Computed values

rev-vdW-DF2 predicts that the reaction AlCpCl* → Al(Cp)* + Cl* on Al/Ir-terminated IrAl(110) (remark: this method missed its lab check) has an activation energy (Ea) relative to the adsorbed reactant state of 1.18 eV.
r2SCAN+rVV10 gives a short-circuited Mo(110)/HfO2(001)/Mo(110) capacitor with a polar Pca2_1 film (6 cation layers thick, bcc Mo strained to match the film, single domain with abrupt interfaces, polarization relative to cubic fluorite) (remark: the same calculation in HSE06 missed its lab check; the film is so thin that its interfaces distort its middle) a Φn (P pointing away from the interface) of 1.99 eV, an EC − EF at the interface that the polarisation points towards of 2.18 eV, a hole Schottky barrier height with polarization pointing away from the interface of 3.03 eV and a hole injection barrier at the electrode to which the polarization points of 2.84 eV.
r²SCAN gives a Ga atom (bonded to 4 O at 1.82 to 1.84 Å) in amorphous In-Ga oxide (In:Ga = 1:1) (defect-free, quenched sample 4) (remark: such values missed their lab check; a learned potential made the glass; the sign means little, as η is near 1) a ⁷¹Ga quadrupolar coupling constant C_Q of 5.3 MHz and an EFG asymmetry parameter η of 1.
ωB97M(2) with measured sublimation enthalpies predicts that the reaction MoCp(CO)2(NO)(g) + 2 O2(g) → Mo(s) + 7 CO(g) + 5/2 H2(g) + 1/2 N2(g) (remark: the same calculation in ωB97M-V missed its lab check) has a reaction enthalpy ΔH at T = 298 K of -5.22 eV.
HSE06+rVV10 on r2SCAN+rVV10 geometries predicts that lone tungsten atom on a free-standing one-layer 1T-PtS2 membrane with two S vacancies, one in each face and as near each other as possible (remark: the same calculation in r2SCAN+rVV10 missed its lab check; the empty opening is metastable) has a ΔETS for atom permeation, referenced to the gas-phase atom of -5.86 eV.
ωB97X-D3(BJ) gives the gas-phase reaction Ru(chd)(CO)2 + Si(OH)(OSiH3)3 → RuH(OSi(OSiH3)3)(chd)(CO)2 (second reactant: a molecular model of a lone silanol; surface modeled: silica; chd: 1,3-cyclohexadiene) (remark: the path may end in a higher isomer of the product) a H–O distance in the product (broken bond) of 3.68 Å, a residual H···O Mayer bond order in the product after cleavage of that bond of 0.00, a Ru-H distance in the product (new bond) of 1.59 Å, a MBO of the newly formed Ru–H bond in the product of 0.79, a Ru-O distance in the product (new bond) of 2.13 Å and a MBO of the newly formed Ru–O bond in the product of 0.49.
PBEsol on HSE06 geometries predicts that a carbon-for-nitrogen substitution (CN) in wurtzite aluminum nitride (charge +2, spin 1/2, about Cs symmetry, nucleus: N with 1 C at 1.59 Å and 3 Al at 1.81 to 2.01 Å, 1.59 Å from the atom with the most spin) (remark: this charge is never the stable one; the ground state is unsure) has a ¹⁴N Fermi contact hyperfine constant of 0.60 MHz, a ¹⁴N dipolar HFCC A_dip (A∥ = A_iso + 2A_dip) of 5.75 MHz, a ¹⁴N quadrupole coupling constant e²qQ/h of 4.13 MHz and a Voronoi atomic spin population ρ of 0.104 electrons.
PBEsol + Boltzmann transport with a constant mean free path predicts that CoYGe2 [Cmcm] (r2SCAN cell and atomic positions, with b > a > c) (remark: not checked against measurements) has a transverse Lorentz-force magnetoresistance Δρ/ρ (mean over three axes, B × MFP = 100 T nm) of 1.6 %, a transverse Lorentz-force magnetoresistance Δρ/ρ (mean over three axes, B × MFP = 1000 T nm) of 39 %, an orbital contribution to the longitudinal magnetoresistance at Bλ = 100 T nm, averaged over x, y and z of 0.79 % and an orbital contribution to the longitudinal magnetoresistance at Bλ = 1000 T nm, averaged over x, y and z of 18 %.
ωB97X-D3(BJ) gives gaseous RhH(CH2CHCH2)(OH)(CO)2 (remark: a species has a lower, rearranged form) a molecular dipole moment of 2.61 D.
ωB97M-V//ωB97X-D3(BJ) gives gaseous AlCl3(OH2) (name: aquatrichloroaluminium) (remark: not checked against measurements) a first vertical ionization energy of 11.18 eV, an adiabatic IE of 10.39 eV, a vertical EA of 0.13 eV, an adiabatic electron affinity (anion is a weakly bound complex of fragments) of 0.83 eV and an anion VDE (anion is a weakly bound complex of fragments) of 6.49 eV.
ωB97X-D3(BJ) gives gaseous RuH2⁻ (quartet, anion of: ruthenium dihydride) a harm. freq. (mode 1/4, ascending) of 91 cm⁻¹, a harm. freq. (mode 2/4, ascending) of 100 cm⁻¹, a harm. freq. (mode 3/4, ascending) of 1364 cm⁻¹ and a harm. freq. (mode 4/4, ascending) of 1576 cm⁻¹.
B2GP-PLYP-D3(BJ)//ωB97X-D3(BJ) predicts that the ionizing collision of an electron with a free MoO2HCl molecule producing MoO2H + Cl⁺ + 2e (remark: not checked against measurements) has a minimum energy thermochemically required for the reaction at 0 K of 17.48 eV.
harmonic transition-state theory on RPBE//rev-vdW-DF2 predicts that SiClI3_ads → SiI3_ads + Cl_ads on silicon-terminated tetragonal MoSi2(112) (remark: an adsorbate has partly split; the barrier may be far too high, as the path may not begin at the reactant's lowest pose; DFT didn't follow the whole path; an earlier saddle may be higher) has a log₁₀ of the forward rate constant kf (s⁻¹) at 200 °C of 4.0, a log₁₀ of the forward rate constant kf (s⁻¹) at 300 °C of 5.4 and a log₁₀ of the forward rate constant kf (s⁻¹) at 400 °C of 6.4.
PBE0-D3(BJ) gives gaseous ScCl2(NHMe) a dipole moment μ of 3.06 D, an E_HOMO of -7.40 eV, a calculated HOMO-LUMO separation of 5.12 eV, a ZPVE of 146.6 kJ mol⁻¹, a standard-state entropy at 298 K of 380 J/(mol K) and a harmonic wavenumber of the strongest infrared band of 471 cm⁻¹.
PBEsol (partly with r2SCAN force constants) + T-matrix and Boltzmann transport gives a germanium-for-zinc substitution (GeZn) in B4 zinc oxide (direction-averaged, q = +2, n_def = 1e20 cm⁻³, carrier-phonon scattering not included) (remark: the same calculation in r2SCAN missed its lab check on dopants that give free carriers; the defect's scattering is probably a little low) a decrease in the lattice contribution to the thermal conductivity at 300 K of 21 % and an increase in thermal resistivity at 300 K of 5.8 m K/kW.
r2SCAN+rVV10//rev-vdW-DF2 gives CH3C(CH3)NH* → CH3C(CH3)N* + H* on the N-terminated ε-TaN(10-11) surface (remark: not checked against measurements) an energy of reaction with all species adsorbed separately of -0.30 eV.
rev-vdW-DF2 predicts that a single Pt-for-Co substitution 2.1 Å under the mixed Al–Co termination of CoAl(110) has a signed vertical distance of Pt above the clean slab's top atoms of -2.10 Å, an off-site displacement of Pt of 0.04 Å, a shortest Pt–Al distance of 2.53 Å, a shortest Pt–Co distance of 2.78 Å, an AIM atomic charge q_Pt of -2.46 e and a maximal displacement magnitude among host atoms of 0.17 Å.
RPBE//PBE0-D3(BJ) gives the gas-phase reaction Al(CH3)Br2 → AlBr + CH3Br (remark: the same calculation in ωB97M-V missed its lab check on main-group barriers) an activation enthalpy at 298 K (one step) of 363.0 kJ mol⁻¹.
r2SCAN-D4//ωB97X-D3(BJ) gives the gas-phase dissociative ionization e⁻ + Y(OMe)3 → Y(OMe)2 + OCH3⁺ (rearranged) + 2 e⁻ (remark: not checked against measurements) a minimum energy thermochemically required for the reaction at 0 K of 11.93 eV.
B2GP-PLYP-D3(BJ)//ωB97X-D3(BJ) gives the gas-phase dissociative electron attachment e⁻ + HNEt2 → NHEt⁻ + C2H5 (parent molecule: diethylamine) (remark: not checked against measurements) a minimum energy thermochemically required for the reaction at 0 K of 2.85 eV.
r2SCAN + Boltzmann transport with a constant mean free path predicts that Ni4W [I4/m] (r2SCAN-relaxed structure) (remark: this method missed its lab check) has a weak-field ordinary Hall coefficient at 295 K with the magnetic field along the a axis of 0.737 ×10⁻¹⁰ m³/C, an ordinary weak-field Hall coefficient at 295 K with the field along the c axis (negative for electron-like carriers) of 1.60 ×10⁻¹⁰ m³/C and an ordinary RH at 295 K (low-field limit, directional average, negative if electron-like) of 1.02 ×10⁻¹⁰ m³/C.
scalar-relativistic Hartree-Fock predicts that an isolated pair of neutral Ne and Pt atoms (lowest electronic state found, head-on collision, by centre-of-mass energy) (remark: not checked against measurements) has a distance of closest approach r0 at E = 300 eV of 0.741 Å, a distance of closest approach r0 at E = 1000 eV of 0.524 Å and a distance of closest approach r0 at E = 3000 eV of 0.3585 Å.
HSE predicts that a native oxygen interstitial (O_i) in hafnium oxide (HfO2) [Pca2_1] (charge -1, spin 1/2, about C1 symmetry, nucleus: Hf with 7 O at 2.05 to 2.21 Å, 2.07 Å from the atom with the most spin) (remark: this charge is never the stable one; the electron may be partly the host's own; the isotropic part lacks core polarization) has a hafnium-177 hyperfine interaction tensor eigenvalue closest to zero of -11.3 MHz, a hafnium-177 hyperfine interaction tensor eigenvalue with the middle absolute value of -11.4 MHz and a largest-magnitude principal value of the ¹⁷⁷Hf hyperfine tensor of -12.7 MHz.
ωB97M-V//ωB97X-D3(BJ) predicts that the gas-phase electron-impact dissociative ionization Rh(O2CH) + e⁻ → Rh⁺ + O2CH + 2e⁻ (remark: not checked against measurements; an atom's spin-orbit lowering may be too small) has a minimum energy thermochemically required for the reaction at 0 K of 11.06 eV.